compound; space group; system; method; result
ZnNiP4O12; C2/c; temperature: 600 K; r²SCAN+U; "lattice thermal conductivity 1.5 W/(m K); isotopically pure lattice thermal conductivity 1.5 W/(m K); lattice thermal conductivity in 100 nm grains 1.4 W/(m K); lattice thermal diffusivity 0.50 mm²/s; heat capacity weighted anharmonic linewidth percent of frequency 4.1"
Na2MgSiO4; Pna2_1; temperature: 300 K; DFT-r2SCAN; lattice thermal conductivity (a) 1.2 W/(m K)
iron fluorosulfate; C2/c; temperature: 600 K; r²SCAN+U; "lattice thermal conductivity (a) 3.6 W/(m K); lattice thermal conductivity (b) 1.4 W/(m K); lattice thermal conductivity (c) 3.1 W/(m K)"
Na3Y(CO3)3; Ama2; temperature: 300 K; DFT-r2SCAN; "lattice thermal conductivity 1.3 W/(m K); isotopically pure lattice thermal conductivity 1.4 W/(m K); lattice thermal conductivity in 100 nm grains 1.2 W/(m K); lattice thermal diffusivity 0.58 mm²/s; heat capacity weighted anharmonic linewidth percent of frequency 4.0"